Calculated properties

Compound, Symmetry, Case, Functional, Remark, Computed electronic band gap [eV], experiment
ordered In0.75Ga0.25P0.5Sb0.5 (11-20), R3m, 6.5-Å-thick slab, LDA, -, 0.42, -
GdNi4In, F-43m, -, r2SCAN, -, 0.00, -
La5Ga2 (100), Ibam, 7.9-Å-thick slab, HSE06, -, 0.00, -
Ti8Al2CN3O2, Cm, -, HSEsol, -, 0.00, -
Hf5Mn4Ga, P4/mmm, -, PBEsol+DMFT, -, 0.00, -
CuAgSiSSe2, P2_1, -, PBEsol, -, 0.66, -
Ti2Cr (101), I4/mmm, 14.5-Å-thick slab, BLYP, -, 0.00, -
ScWO4, Cmmm, "(010) surface, 10.4 Å film", PBEsol, -, 0.00, -
Ru2Pt2NiAl5 (110), P4/mmm, 4.3-Å-thick slab, PBEsol+DMFT, -, 0.00, -
W3Mo2S6Se4, Cm, "sheet, 2 layers", HISS, -, 1.85, -
Pu2Ni2Sn (100), P4/mbm, 10.6-Å-thick slab, HSE06, not the ground state, 0.00, -
Al4PAs3, P3m1, "(11-20) surface, 9.9 Å film", HSE06, -, 2.32, -
Ca2ZnNAs, P21/m, "(010) surface, 5.7 Å film", WC, -, 1.11, -
ordered GaAs0.5Sb0.5, P2_1, -, HSE06, -, 0.00, "GaAs0.5Sb0.5 (alloy, F-43m): band gap 0.81 eV"
Gd3CuO6 (110), P-1, 11.8-Å-thick slab, r2SCAN, "doubtful: the cells may differ in a second way, such as a distortion that only some of them made, so their differences needn't come from the stated change", 0.86, -
MoB, I41/amd, "(100) surface, 6.2 Å film", HSE12s, -, 0.00, "bulk MoB (α, I41/amd): band gap 0 eV (metallic, no gap)"
HfSnO4, -, "(001)-oriented film, ~10 Å thick, indexed on the ordered crystal's axes, outermost O replaced by S", HSE06, -, 1.92, -
ullmannite-type IrSbS, -, -, HSE06, -, 2.21, -
SrCaAl2O5, Cm, -, N12, -, 3.56, -
TiV5 (100), Cmmm, 4.3-Å-thick slab, optB88-vdW, -, 0.00, -
Sr2Te3Se3, Cm, -, B3LYP, -, 2.09, -
ordered CdSe0.25S0.75, P-43m, -, HSE06@PBE, -, 1.84, -
Al2Ga4SeS5, Cm, -, PBE0-1/3, -, 3.54, -
HgP2 (11-20), Cm, 10.0-Å-thick slab, HISS+SOC, -, 0.00, -